Calculated properties

We ran rev-vdW-DF2 on the reaction HCl* → Cl* + H* on Si-terminated PtSi(011) (axes b < a < c) precovered with 6.3 Cl per nm² (1.58 nm² surface supercell) (remark: this method missed its lab check on clean surfaces' barriers; the layer rearranges into a higher form than its reference, and a lower one may exist; the surface itself rearranges) and found that its reverse activation barrier from the separately adsorbed products is 0.74 eV.